Calculated properties

Within DFT (r2SCAN), hexagonal Ti2Al3C4 in P63/mmc, no. 194 is found to have a ρ_calc of 3.86 g cm⁻³, a formation energy with respect to competing phases of 34 meV per atom, a cohesive energy (E_coh) of 6.14 eV per atom and a N(EF) of 0.14 per eV per atom.
Within DFT (r2SCAN), tetragonal U2Pd2Sn in P4/mbm, no. 127 is found to have a shear modulus G of 32 GPa and an elastic modulus of 87 GPa.
Within DFT (PBE), tetragonal BaCrI4 in I4/mcm, no. 140 is found to have an enthalpy of formation of -1.00 eV per atom.
Within r2SCAN+rVV10, Cs2ZnMn2Te4 in P42/nnm is found to have a ρ_calc of 5.10 g cm⁻³, a formation energy with respect to competing phases of 23 meV per atom and a cohesive energy (E_coh) of 3.14 eV per atom.
Within r2SCAN+rVV10, monoclinic LiOH·2H2O in Cm, no. 8 is found to have an enthalpy of formation of -1.24 eV per atom.
CoIr2Zn in P-6m2 was studied in DFT (PBEsol), where its volume per atom equals 13.1 Å^3/atom.
rhombohedral MnMo2O7 in R-3, no. 148 was studied in PET-OMat, where its (∂P/∂T)_V at room temperature (MLIP) equals 0.98 MPa/K.
Within DFT (r2SCAN), orthorhombic LuAgSe2 in P212121, no. 19 is found to have a r2SCAN-calculated ε_inf of 7.75.
tetragonal ThAsSe in P4/nmm, no. 129 was studied in DFT (r2SCAN), where its enthalpy of formation equals -1.64 eV per atom.
hexagonal lead iodide (PbI2) in P-62m, no. 189 was studied in DFT (PBE), where its net magnetization equals 0.00 μ_B/atom.
tetragonal Ra2CrWO6 in I4/mmm, no. 139 was studied in r2SCAN+U+rVV10, where its volume per atom equals 13.4 Å^3/atom.
GaTeF7 in P1 was studied in r2SCAN+rVV10, where its enthalpy of formation equals -2.46 eV per atom.